Computed values

When the gas-phase dissociative ionization e⁻ + HfH → Hf + H⁺ + 2 e⁻ is calculated with ωB97M-V//ωB97X-D3(BJ) (remark: not checked against measurements; an atom's spin-orbit lowering may be too small), the thermochemical threshold at 0 K is 16.21 eV.